When a substrate-free ZrO2 film with a thickness of 5 cation layers, cut parallel to the (111) plane of the polar Pca21 crystal (polar direction c, strained -3% along both in-plane directions, compensating ions added per 43 Å² cell: 1 OH⁻ on the positive side, 1 H⁺ on the negative side) is calculated with r2SCAN+rVV10 (remark: not checked against measurements), the in-plane stress along the cell's 6.96 Å edge (of the equally strained bulk crystal, positive if tensile) is -12.32 GPa, the in-plane stress perpendicular to the cell's 6.96 Å edge (of the equally strained bulk crystal, positive if tensile) is -14.20 GPa, the in-plane shear stress magnitude along the cell's 6.96 Å edge (of the equally strained bulk crystal) is 1.09 GPa, the surface stress along the cell's 6.96 Å edge (positive if tensile) is 5.79 N/m, the surface stress perpendicular to the cell's 6.96 Å edge (positive if tensile) is 3.23 N/m and the magnitude of the shear surface stress along the cell's 6.96 Å edge is 0.16 N/m.